{"compound": "Ir (fcc) sigma-3 (111)[1-10] symmetric tilt grain boundary containing N", "system": "substitutional at an Ir site 0.4 Å from the GB plane, one solute per 0.77 nm²", "method": "r²SCAN", "remark": "this method missed its lab check; the solute relaxes over 1 Å off that site", "segregation energy from an interstitial site in bulk Ir (negative if bound) [eV]": 0.73}
{"compound": "model ruthenium native oxide, disordered RuO₂ on Ru(0001), OH density 3.8 per nm²", "system": "reaction Ru(EtCp)2 → C14H17Ru* + H* (by C-H scission; Ru(EtCp)2 = bis(ethylcyclopentadienyl)ruthenium) at a full inhibitor layer of (dimethylamino)trimethylsilane (bound by SiMe3(NMe2) + H* → SiC3H9* + C2H7N; 2.5 per nm²), in-plane cell area 1.57 nm², pressure of the gas 10 Pa", "method": "transition-state theory on rev-vdW-DF2//r2SCAN+rVV10", "remark": "not checked against measurements; a product has no bond to the surface, and might desorb; from a constrained structure, not a true saddle; its electronic state is in doubt; one patch of a glass that a learned potential made; the product can fall back, so it assumes a further step that takes 1 s; with estimated vibrations", "log10 of the net rate per site in s⁻¹, ignoring competing reactions (150 °C)": -34.7, "log10 of the net rate per site in s⁻¹, ignoring competing reactions (250 °C)": -31.0, "log10 of the net rate per site in s⁻¹, ignoring competing reactions (350 °C)": -28.4}
{"compound": "platinum dialuminide", "space_group": "Fm-3m, No. 225", "system": "cleavage fracture on (100) planes, fluorite-type structure, with a stepped cut in a cell of 4.17 × 8.34 Å", "method": "RPBE on rescaled r2SCAN geometries", "remark": "not checked against measurements", "relaxed work of separation (both faces together, for the lowest structure found in r2SCAN) [J/m²]": 2.80}
{"compound": "silver", "space_group": "Fm-3m, No. 225", "system": "free-standing (110) nanofilm (thickness 3.05 nm), 21 ML, T = 300 K, I ∥ [1-10]", "method": "r²SCAN", "remark": "not checked against measurements", "ballistic conductance per width (Fermi level shifted by -0.2 eV) [G₀/nm]": 34.8, "ballistic conductance per width (Fermi level shifted by -0.1 eV) [G₀/nm]": 35.5, "ballistic conductance per width (Fermi level shifted by +0.1 eV) [G₀/nm]": 36.1, "ballistic conductance per width (Fermi level shifted by +0.2 eV) [G₀/nm]": 36.1}
{"compound": "HI adsorbed on the Mo(321) surface", "method": "rev-vdW-DF2", "remark": "this method missed its lab check", "adsorption energy (negative if bound) [eV]": -0.97}
{"compound": "wurtzite AlN with Ga on 33.3% of the cation sites", "system": "stress-free, one quasi-random Al32Ga16N48 cell", "method": "LDA", "remark": "the same calculation in r2SCAN+rVV10 missed its lab check", "optical permittivity perpendicular to c": 4.81, "optical permittivity along c": 5.00}
{"compound": "clean NiAl(110)", "system": "HfCl4 adsorbed on a full inhibitor layer of aniline (bound by aniline → C6H6N* + ½ H2; 4.3 per nm²), less one molecule per cell,, A = 0.92 nm² per cell", "method": "optB88-vdW//r2SCAN+rVV10", "remark": "not checked against measurements", "molecular adsorption energy (negative if bound) [eV]": -0.78}
{"compound": "Au diffusion along the Σ5 (310)[001] symmetric tilt grain boundary in fcc Cu", "method": "PBEsol", "remark": "the same calculation in r2SCAN missed its lab check", "segregation energy from its most stable site in bulk Cu (negative if bound) [eV]": -0.68}
{"compound": "RhCl(PF₃)₂* + AlCl₂* → Rh(PF₃)₂* + AlCl₃* on RhAl(110) (Al/Rh termination)", "method": "harmonic transition-state theory on r2SCAN+rVV10//rev-vdW-DF2", "remark": "the same calculation in rev-vdW-DF2 missed its lab check on barriers", "log10 of the backward rate constant in s⁻¹ (300 °C, per site at unit coverages)": 7.2}
{"compound": "parallel bilayer of CdI2-type CaCl2 on InSe sliding from AbbA BcA to AbbA CaB stacking", "system": "stacking listed bottom to top, anions in uppercase, layers strained to a common in-plane lattice constant", "method": "rev-vdW-DF2", "remark": "not checked against measurements; sensitive to the choice of valence shells", "interlayer binding energy (in AbbA CaB stacking) [meV/Å²]": 12.08, "sliding barrier (out of AbbA CaB stacking) [meV per unit cell]": 18.98, "sliding barrier per area (out of AbbA CaB stacking) [meV/Å²]": 1.338, "sliding barrier (out of AbbA BcA stacking) [meV per unit cell]": 13.01, "peak interlayer shear stress (out of AbbA CaB stacking) [MPa]": 285}
{"compound": "a-InGaZnO₄ with interstitial H", "system": "model 1 (168 atoms/cell), Fermi level at E_C, reservoir ½H₂", "method": "HISS", "remark": "a learned potential made the glass; not checked against measurements", "formation energy at the most stable site (charge +1) [eV]": -0.87, "formation energy at the most stable site (charge -1, counting only the hydride at -1) [eV]": 0.15}
{"compound": "silicon carbodiimide nitride", "space_group": "Aea2, No. 41", "system": "Al in an interstitial position (Alᵢ)", "method": "G0W0 from r2SCAN + r2SCAN relaxation energies", "remark": "a lower state may be missing; an unsure finite-size correction; the host's gap may be too narrow; not converged with the cell's size; not checked against measurements", "transition level above valence band (+3/+1) [eV]": 2.78}
{"compound": "180° ferroelectric domain wall lying in the (21-30) plane of wurtzite MgS", "system": "IDB* with kinks 2.5 u.c. apart, migration step = shift of the existing kinks", "method": "r2SCAN+rVV10", "remark": "this method missed its lab check", "expansion across the wall [pm]": 8}
{"compound": "a-InGaZnO (In:Ga:Zn = 5:1:6)", "system": "In atom (bonded to 6 O at 2.14 to 2.33 Å), sample 2, generated by quenching, no defect introduced", "method": "r2SCAN with semicore states", "remark": "such values missed their lab check, which had only other elements; a learned potential made the glass; the sign means little, as η is near 1", "quadrupole coupling C_Q of ¹¹⁵In [MHz]": -170}
{"compound": "ordered Hf₀.₅Zr₀.₅O₂", "space_group": "Pc, No. 7", "system": "C–vacancy defect pair (C_O–Vac_O), polar orthorhombic phase, Hf and Zr in alternate (001) planes, charge +1, spin 1/2, on the O site with 2 Hf and 2 Zr at a mean 2.19 Å and the O site with 2 Hf and 2 Zr at a mean 2.19 Å, about C1 symmetry, nucleus: O with 2 Hf at 2.03 to 2.21 Å and 1 Zr at 2.11 Å, 2.53 Å from the atom with the most spin", "method": "HSE06", "remark": "this charge is never the stable one", "net p spin on the atom (in its PAW sphere) [electrons]": 0.058}
{"compound": "A-type lanthanum oxide", "system": "Y at the La position (Y_La), ground-state configuration in each charge state", "method": "HSEsol", "remark": "the supercell may bias an open shell's anisotropy; not checked against measurements", "lowest principal value of the elastic dipole (positive if it expands the crystal) (charge -1, Fermi level at the valence band top) [eV]": -4.0, "middle principal value of the elastic dipole (positive if it expands the crystal) (charge -1, Fermi level at the valence band top) [eV]": -2.8, "highest principal value of the elastic dipole (positive if it expands the crystal) (charge -1, Fermi level at the valence band top) [eV]": -2.8}